Calculated properties

Calculations on Rh6CuAg7 (Amm2, #38) with DFT-r2SCAN yield a formation energy per atom of 0.16 eV/atom. With r2SCAN+SOC, we obtain for Sc3RuPt2 (P-3m1, #164) (remark: doubtful: it includes the strain energy of another functional's geometry) a formation energy per atom of -1.10 eV/atom. Calculations on SnGeO3 (R-3, #148) with vdW-DF yield a formation energy per atom of -1.47 eV/atom. Calculations on Fe13Si2 (C2/m, #12) with DFT-HSE06 (remark: doubtful: it includes the strain energy of another functional's geometry) yield a formation energy per atom of -0.02 eV/atom.